First-principles data

| formula | functional | remark | static dielectric constant ε<sub>0</sub> |
|---|---|---|---|
| amorphous Zr59Si28Ta8Hf5 oxide | r2SCAN | a learned potential made the glass | 15.8 |
| amorphous Zr<sub>0.52</sub>Ta<sub>0.48</sub>O<sub>2.24</sub> | r2SCAN | a learned potential made the glass | 22.1 |
| amorphous B<sub>0.34</sub>Si<sub>0.31</sub>N<sub>0.19</sub>C<sub>0.16</sub> (ρ = 2.394 g/cm³) | r2SCAN | a learned potential made the glass | 12.5 |
| amorphous SiZrMgO<sub>x</sub>N<sub>y</sub> (Si:Zr:Mg = 66:19:15, O:N = 65:35) | r2SCAN | a learned potential made the glass | 9.89 |
| amorphous B<sub>0.63</sub>Al<sub>0.21</sub>Zn<sub>0.16</sub>O<sub>1.42</sub> | r2SCAN | a learned potential made the glass | 5.83 |
| amorphous Ga<sub>0.89</sub>In<sub>0.11</sub>O<sub>x</sub> | r2SCAN | a learned potential made the glass | 11.6 |
| amorphous Hf<sub>0.58</sub>Ti<sub>0.34</sub>Sr<sub>0.08</sub>O<sub>1.92</sub> | r2SCAN | a learned potential made the glass | 20.4 |
| amorphous Ge<sub>0.24</sub>Te<sub>0.76</sub> | r2SCAN | a learned potential made the glass | 26.5 |
| amorphous SiYO<sub>x</sub>N<sub>y</sub> (Si:Y = 61:39, O:N = 73:27) | r2SCAN | a learned potential made the glass | 10.5 |
| amorphous SiAlCaO<sub>x</sub>N<sub>y</sub> (Si:Al:Ca = 81:10:9, O:N = 67:33) | r2SCAN | a learned potential made the glass | 7.43 |
| amorphous Zr76Si24 oxide | r2SCAN | a learned potential made the glass | 16.2 |
| amorphous Sn53In24Ge23 oxide | r2SCAN | a learned potential made the glass | 14.2 |
| amorphous In<sub>0.68</sub>Si<sub>0.26</sub>Al<sub>0.06</sub>O<sub>1.63</sub> | r2SCAN | a learned potential made the glass | 12.9 |
| amorphous In<sub>0.11</sub>Ge<sub>0.26</sub>Se<sub>0.63</sub> | r2SCAN | a learned potential made the glass | 12.6 |
| amorphous B<sub>0.7</sub>Si<sub>0.16</sub>Al<sub>0.14</sub>O<sub>1.58</sub> | r2SCAN | a learned potential made the glass | 3.91 |
| amorphous La<sub>0.75</sub>Al<sub>0.25</sub>O<sub>1.5</sub> | r2SCAN | a learned potential made the glass | 22.4 |
| amorphous In<sub>0.53</sub>Zn<sub>0.37</sub>Ge<sub>0.1</sub>O<sub>1.365</sub> | r2SCAN | a learned potential made the glass | 14.0 |
| amorphous LaAlHfO<sub>x</sub>N<sub>y</sub> (La:Al:Hf = 46:35:19, O:N = 60:40) | r2SCAN | a learned potential made the glass | 19.9 |
| amorphous B<sub>0.7</sub>Mg<sub>0.22</sub>Zr<sub>0.08</sub>O<sub>1.43</sub> | r2SCAN | a learned potential made the glass | 6.18 |
| amorphous Sn<sub>0.55</sub>Ga<sub>0.29</sub>Al<sub>0.16</sub>O<sub>1.775</sub> | r2SCAN | a learned potential made the glass | 12.8 |
| amorphous Si<sub>0.85</sub>Al<sub>0.09</sub>Sr<sub>0.06</sub>O<sub>1.895</sub> | r2SCAN | a learned potential made the glass | 4.55 |
| amorphous Si (ρ = 2.262 g/cm³) | r2SCAN | a learned potential made the glass | 14.7 |
| amorphous Zr<sub>0.54</sub>Ti<sub>0.29</sub>Si<sub>0.17</sub>O<sub>2</sub> | r2SCAN | a learned potential made the glass | 20.0 |
| amorphous Ge<sub>0.77</sub>Ba<sub>0.23</sub>O<sub>1.77</sub> | r2SCAN | a learned potential made the glass | 9.50 |
| amorphous Al<sub>0.3</sub>Sn<sub>0.3</sub>Zn<sub>0.25</sub>In<sub>0.15</sub>O<sub>1.525</sub> | r2SCAN | a learned potential made the glass | 13.2 |
| amorphous Si<sub>0.57</sub>Ba<sub>0.18</sub>B<sub>0.13</sub>Y<sub>0.12</sub>O<sub>1.695</sub> | r2SCAN | a learned potential made the glass | 7.52 |
| amorphous Si<sub>0.35</sub>Te<sub>0.48</sub>Se<sub>0.17</sub> | r2SCAN | a learned potential made the glass | 8.83 |
| amorphous Zr<sub>0.56</sub>Hf<sub>0.17</sub>Si<sub>0.17</sub>Y<sub>0.1</sub>O<sub>1.95</sub> | r2SCAN | a learned potential made the glass | 17.6 |
| amorphous Ga45Sn29Zn26 oxide | r2SCAN | a learned potential made the glass | 13.4 |
| amorphous Hf<sub>0.3</sub>Sn<sub>0.26</sub>Zn<sub>0.26</sub>In<sub>0.18</sub>O<sub>1.65</sub> | r2SCAN | a learned potential made the glass | 16.0 |
| amorphous Hf<sub>0.61</sub>La<sub>0.39</sub>O<sub>1.805</sub> | r2SCAN | a learned potential made the glass | 22.8 |
| amorphous In<sub>0.53</sub>Ga<sub>0.47</sub>O<sub>1.5</sub> | r2SCAN | a learned potential made the glass | 13.8 |